First-principles data

Al2La [Fd-3m, #227], antisite disorder, long-range atomic order 0.01, ordered limit 1, random limit 0
functional: PBEsol
remark: the lattice partly rebuilt itself on relaxing; a cell changed shape, which a film might not allow; not fully relaxed
typical La–La nearest-neighbor distance: 3.44 Å
typical separation of La from its nearest Al neighbour: 3.10 Å
typical Al–Al nearest-neighbor distance: 2.66 Å